First-principles data

According to PBEsol, tetragonal CuAgI2 [P-4m2] (remark: doubtful: the cell and its end members may not have kept one structure) has an E_mix (ref. CuI and AgI, both F-43m) of 8.944 meV per atom.

At the PBE0 level, cubic CuAg3I4 [P-43m] (remark: doubtful: it includes the strain energy of another functional's geometry) shows an E_mix (ref. CuI and AgI, both F-43m) of 5.063 meV per atom.